| Compound | Space group | System | Method | Remark | Result |
|---|---|---|---|---|---|
| NbAs | I4₁md | unsupported (112) film with a thickness of 0.68 nm, made, 6-atomic-layer slab with inequivalent surfaces, ordered Cl overlayer adsorbed on the Nb-terminated top at a coverage of 3.2 atoms nm⁻², current in the [1-10] direction at 300 K | PBEsol on rescaled r²SCAN geometries | not checked against measurements; functionals differ widely on its moments | Sharvin conductance per unit width with E_F shifted by -0.2 eV 1.77 G₀/nm; Sharvin conductance per unit width with E_F shifted by -0.1 eV 2.48 G₀/nm; Sharvin conductance per unit width with E_F shifted by +0.1 eV 2.96 G₀/nm; Sharvin conductance per unit width with E_F shifted by +0.2 eV 2.98 G₀/nm |
| beta-Ga₂O₃ | - | Br dopant on an O site, 3-fold O site (2 Ga_oct neighbors), q = +1, no phonon-carrier scattering, n_def = 1e20 cm⁻³, isotropic average | r²SCAN + T-matrix and Boltzmann transport | this method missed its lab check on dopants that give free carriers; the defect's scattering is probably a little low | phonon thermal conductivity at 300 K with defect-induced force-constant changes but no mass difference 15.8 W/(m·K) |
| C₂H₄/Si(100)-(2×1)-F (one F bonded to each dimer atom) | - | molecularly adsorbed at 0.85 per nm² | rev-vdW-DF2//r²SCAN+rVV10 | not checked against measurements; at best metastable, as a reacted form is lower in r2SCAN+rVV10 | binding energy to the surface (negative if bound) -0.18 eV |
| amorphous In-Ga-Zn oxide (In:Ga:Zn = 1:1:2) | - | O atom (bonded to 1 In and 2 Ga; 2.93 Å from the defect) at an O vacancy (charge +2; the missing O was bonded to 1 Ga and 3 Zn; nearest metals Zn at 2.2 Å, Zn at 2.3 Å, Zn at 2.3 Å, Ga at 2.7 Å and Zn at 3.2 Å) | LAK on r²SCAN geometries | such values missed their lab check; a learned potential made the glass | electric quadrupole coupling constant C_Q of the O-17 nucleus 4.81 MHz |
| hydrogen-terminated Ge(001)-2×1 surface | - | reaction SnCl2(g) + H* → SnHCl2* (insertion in a surface bond) at a surface Ge atom, 2.56 nm² surface cell | rev-vdW-DF2//r²SCAN+rVV10 | not checked against measurements; a lower path may exist | activation barrier from the adsorbed state 1.38 eV; transition-state energy relative to the separated reactants 0.72 eV; reverse barrier 1.15 eV; overall reaction barrier, maximum energy rise from any state to a subsequent state 1.38 eV |
| aqueous hydrolysis of the Si-O bond of SiF₃-OSi(NH₂)₃ (SiON cluster model) assisted by H₃PO₄ | - | microsolvated by 3 extra waters, 1 mol/L etchant, associative route | LC-ωPBE-D3(BJ)/SMD//B3LYP-D4 | this method missed its lab check; the change with temperature is unreliable; another of the molecules may react from a side branch more easily | decadic logarithm of the Eyring–Polanyi rate per bond in s⁻¹ at 80 °C with etchant at 1 mol dm⁻³ 6.7; decadic logarithm of the Eyring–Polanyi rate per bond in s⁻¹ at 160 °C with etchant at 1 mol dm⁻³ 7.6 |
| wurtzite AlN | P6₃mc | Ca-Ga pair (Ca_Al–Ga_Al), charge 0, spin 1/2, about C1 symmetry, nucleus: Ca with 5 N at 2.18 to 2.92 Å, part of the defect, 2.22 Å from the atom with the most spin | PBEsol on HSE06 geometries | the isotropic part lacks core polarization | ⁴³Ca Fermi contact coupling 6.59 MHz; anisotropic ⁴³Ca hyperfine constant b (A∥ = a + 2b) -8.16 MHz |
| clean monoclinic HfO₂(001) substrate after ClF₃ adsorption | - | coverage 0.95 per nm², reacted: split into FCl (on O) and 2 × F (on Hf), 2 Cl-F bonds opened | r²SCAN+rVV10 | the surface is metastable, as it has a lower form | net Bader charge on the adsorbate's original atoms -0.87 e; ΔE_vac on adsorption 0.42 eV |
| α-quartz SiO₂ | P3₂21 | S-Sn pair (S_O–Sn_Si), charge +3, spin 1/2, about C1 symmetry, nucleus: O with 1 S at 1.55 Å and 1 Si at 1.75 Å, 1.55 Å from the atom with the most spin | DFT-HSE06 | - | smallest-magnitude principal value of the ¹⁷O hyperfine tensor 6.46 MHz; intermediate-magnitude principal value of the ¹⁷O hyperfine tensor 8.65 MHz; ¹⁷O principal hyperfine coupling constant (largest in magnitude) -69.6 MHz; A_iso^core(¹⁷O) 21.0 MHz |
| otherwise hydrogen-covered germanium (001)-(2×1) surface | - | reaction BCl3(g) → BCl2* + Cl* (dissociative adsorption; BCl2 goes to the Ge atom and Cl to the Sn atom) at neighbouring atoms of two dimers in one row (bare Ge and bare Sn), 2.56 nm² surface cell | r²SCAN+rVV10 | - | bond distance of the new B-Ge bond in the product state 2.04 Å; bond distance of the new Cl-Sn bond in the product state 2.37 Å |
| reaction Co(iPr-amd)2* → Co(CH3CH(CH3)NC(CH2)NCH(CH3)CH3)(iPr-amd)* + H* on Si-terminated CoSi2(111) precovered with 6.1 H per nm² | - | 1.49 nm² cell, iPr-amd: N,N'-diisopropylacetamidinate | optB88-vdW//rev-vdW-DF2 | the same calculation in rev-vdW-DF2 missed its lab check on clean surfaces' barriers | barrier height from the adsorbed reactant to the transition state 0.92 eV |
| aqueous cleavage of the Si-B bond of SiH2(OH)-BH3⁻ (a cluster model of boron-doped silicon) by water (helped by H3PO4) | - | 3 additional explicit water molecules, 1 M etchant, direct pathway without adduct formation | ωB97M-V/C-PCM//B3LYP-D4 | this method missed its lab check | relative Gibbs energy of the pre-reactive complex (25 °C, separated reactants as zero) 7.4 kJ/mol; Gibbs free energy of the first transition state (H transfer) relative to the separated reactants at 25 °C 72.8 kJ/mol; G_rel (intermediate, scissile bond intact, 25 °C, zero at separated reactants) 16.6 kJ/mol; Gibbs energy of the second transition state relative to the separated reactants, Si–O forms and Si–B breaks, 25 °C 19.0 kJ/mol; product-complex free energy at 25 °C, referenced to the free reactants -72.9 kJ/mol |
| the gas-phase abstraction SiCl(CH3)3 + SiCl3 → Si(CH3)3 + SiCl4 | - | - | ωB97M-V//ωB97X-D3(BJ) | - | Eckart κ(T) for the highest transition state at T = 100 °C 1; Eckart κ(T) for the highest transition state at T = 200 °C 1; Eckart κ(T) for the highest transition state at T = 300 °C 1; Eckart κ(T) for the highest transition state at T = 400 °C 1 |
| amorphous Ru₄₅Mo₃₀N₂₅ (a-Ru₄₅Mo₃₀N₂₅) | - | from a melt-quench simulation | DFT-PBEsol | a learned potential made the glass | DOS at E_F 0.69 states/(eV atom) |
| Al₇BN₈ | Cm | Pd dopant on a B site, ordered alloy | r²SCAN with HSE06 band edges | such peaks were too low in GaN | vertical emission energy for radiative electron capture by the 0 state 2.35 eV |
| Li-P co-doped h-BN-like GaN (8.33% Li, 8.33% P of cation sites), constrained to be planar | - | zero external stress, random alloy modelled by one Ga₄₀Li₄P₄N₄₈ SQS | r²SCAN+rVV10 | - | N effective coordination number 3.5; average length of bonds to N 1.903 Å |
| gaseous Te(OH)(OtBu) | - | name: (tert-butoxo)(hydroxo)tellurium | binary-encounter-Bethe (BEB) theory on G0W0 levels//ωB97X-D3(BJ) | not checked against measurements | electron impact energy at maximum σ_ion 73 eV |
| bond scission in adsorbed HfNCl yielding HfCl* + N* on the Hf/N termination of HfN(100) | - | - | harmonic transition-state theory on optB88-vdW//rev-vdW-DF2 | the same calculation in rev-vdW-DF2 missed its lab check on barriers | log10 of the rate constant of the forward reaction in s⁻¹ at 200 °C -20.9; log10 of the rate constant of the forward reaction in s⁻¹ at 300 °C -15.1; log10 of the rate constant of the forward reaction in s⁻¹ at 400 °C -10.9; log10 of the reverse reaction rate per site in s⁻¹ at unit coverages and 300 °C 9.7 |
| Ru replacing Sc at the coincidence-site interface joining the (111) face of Al₃Sc to the N-terminated (000-1) face of wurtzite AlN | - | A = 1.16 nm² per solute, coincidence lattice of 4:13 surface meshes, azimuthal rotation 13.9°, AlN strained by 3.2% and 3.2% | RPBE | the same calculation in r2SCAN missed its lab check; an idealized interface, with no sites tried inside the AlN; the fracture surfaces are metastable; the conductor would break within itself first | Rice-Wang change in work of separation per solute atom, solute on the Al₃Sc fracture surface (negative if embrittling) -0.33 eV |
| HfSiO4 | I41/amd | Ni migration by the interstitial mechanism, path: the lowest for long-range travel along one line, charge 0 | DFT-r2SCAN | not checked against measurements | migration barrier 0.17 eV; migration volume (positive if pressure raises the barrier) 0.2 Å^3; strain derivative of the migration barrier for biaxial strain in the (001) plane (tensile positive) -27 meV/%; smallest signed change in migration barrier per unit tensile strain over all orientations, uniaxial stress along [100] -17 meV/%; (∂E_m/∂ε)_max over orientations, uniaxial stress along [100], tension positive -9 meV/% |
| monoclinic HfO₂(001) sandwiched between TaN(001) electrodes | - | O atom (bonded to 4 Hf at 2.12 to 2.21 Å; 2.6 Å from the defect's centre; 4.6 Å into the monoclinic HfO2(001) from the electrode's outer plane) at an O vacancy (2.0 Å into the monoclinic HfO2(001) from the electrode's outer plane) in a stack | PBEsol ΔSCF on r²SCAN geometries | atoms' shifts narrowly missed their lab check; one small model of the interface; the stack has a lower, rebuilt form; atoms move off their sites | O 1s chemical shift relative to the same atom in the absence of the defect -0.04 eV; O 1s chemical shift due to initial-state effects, relative to the same atom in the defect-free system -0.05 eV; final-state relaxation contribution to the O 1s BE shift vs. the same atom with no defect 0.01 eV |
| zinc-blende InP | F-43m | As dopant on an In site, q = +1, 1 unpaired spin, defect density 1e20 cm⁻³, without phonon-carrier scattering | HSE06 (partly with r²SCAN force constants) + T-matrix and Boltzmann transport | the same calculation in r2SCAN missed its lab check on dopants that give free carriers; leaves out scattering by the defect's spin or reorientation; from a small supercell, whose images affect the defect strongly | lattice thermal conductivity at 300 K with defect scattering from the mass difference only 53.8 W/(m·K) |
| amorphous GeSe2 | - | one Cl2 molecule, at one cell's lowest site, centred 3.47 Å from the nearest atom of the undisturbed glass, closest contact Cl to Se 2.85 Å | rev-vdW-DF2 on r²SCAN+rVV10 geometries | not checked against measurements; a learned potential made the glass; for the intact gas, which may also react with the glass | solution energy E_sol (gas-phase reference, negative = bound) -0.66 eV |
| Si dangling bond backed by N_2O, with added H, in the interface region of Si₂N₂O on a Si(001) substrate | - | 3.4 Å into the a-Si₂N₂O from interface 2 | DFT-r2SCAN | one site in one model; a lower structure may be missing; a form with H as a separate proton is probably lower; not checked against measurements | E_B for H relative to H_i 4.5 Å into a-Si₂N₂O (E_F at Si VBM, E_B > 0 bound) -1.04 eV |